Simulation summary

1. OV⁰ in 3C-SiC at (+0.5, +0.5, 0)% strain: VASP (PBE, k-mesh) zero-phonon line 1.026 eV, Huang-Rhys factor S 1.15, radiative lifetime 73.8 ns
2. NdRhSi in P4/nmm: DFT-r2SCAN (remark: 4f moments left out) magnetic moment 0.09 μB per atom
3. Hf$_{3}$Ti$_{2}$Sn$_{3}$(10$\bar{1}$0) in P6$_{3}$/mcm: RPBE adsorption energy of Cl by RPBE -1.91 eV, adsorption energy of OH by RPBE -1.66 eV, adsorption energy of Cl less that of OH by RPBE -0.25 eV
4. L12 Pt$_{3}$Zn, neutral zinc vacancy, Zn-rich conditions: DFT-r2SCAN formation energy 2.12 eV
5. SnGeS$_{2}$ in Pmc2$_{1}$: rev-vdW-DF2 magnetic moment 0.00 μB per atom
6. C15 GdPt$_{2}$, hydrogen at an interstitial site: DFT-r2SCAN binding energy of one added H atom -0.38 eV, volume that one added H atom takes up 4.1 Å³, change of the cell's net moment with one H atom added -14.17 μB
7. Li$_{2}$SiS$_{3}$ in Cmc2$_{1}$: DFT-HSE06 calculated least direct gap 4.35 eV
8. CaLuPd$_{2}$ in Fm$\bar{3}$m: DFT-r2SCAN volume 20.5 Å³ per atom